Simulation summary

HgCd2Te2Se (Cmc21) / r²SCAN+rVV10 / density 6.45 g/cm3 / decomposition energy (negative if stable) 35 meV/atom / cohesive energy E_c 2.27 eV per atom
Fe₈Al₃ (R3̄m) / PBEsol / average volume per atom 11.3 Å³/atom
cubic lithium zinc antimonide / r2SCAN / density 5.05 g/cm3 / decomposition energy (negative if stable) 10 meV/atom / cohesive energy E_c 2.31 eV per atom; vs expt.: LiZnSb (GaGeLi type, P63mc): density = 5.222 g/cm³
pyrophanite (MnTiO3) (R-3) / r²SCAN+rVV10 / surface energy of the most stable facet and termination 1.13 J/m2
Ru2VGa (Fm-3m) / r2SCAN / average volume per atom 13.3 Å³/atom
cristobalite-type BAsO4 (I-4) / py-sc-fermi, on r²SCAN's energies with HSE06's band edges / E_F − E_VBM (T = 700 K) 2.46 eV / log10 of the free hole concentration in cm⁻³ at 700 K 3.7
ZrTe2 (P-3m1) / vdW-DF3-opt2 / magnetic moment per atom 0.00 μB per atom
Co3PdTe8 (C2/m) / r²SCAN+rVV10 / average volume per atom 23.1 Å³/atom
La₅Ir₁₉P₁₂ (P6̄2m) / PBEsol / magnetic moment per atom 0.00 μB per atom
ilmenite-type ZnGeO3 (R-3), interstitial Ga / the study of a defect (r²SCAN, against HSE06's band edges, with one trapped carrier's self-interaction removed) / ΔH_f of the defect at E_F = E_VBM + E_g/2 in its most favorable growth limit 0.63 eV / ΔE_f of the interstitial (E_F at mid-gap, μ of the pure element) -0.61 eV
Cs₄ZnO₃ (P2₁/c) / r2SCAN / formation energy -1.34 eV per atom
In₂₇P₂₆N (F4̄3m) / r²SCAN+rVV10 / average volume per atom 25.1 Å³/atom